{"formula": "Y₃Si₂I", "sg": "P-3m1", "xc": "GGA-PBEsol", "K_0 [GPa]": 50}
{"formula": "graphite (C)", "sg": "P63/mmc", "case": "neutral F interstitial, 36-atom cell", "xc": "LDA", "remark": "doubtful", "total spin moment m_s of the cell [Bohr magnetons]": 0.055, "largest atomic spin magnetic moment [Bohr magnetons]": 0.005}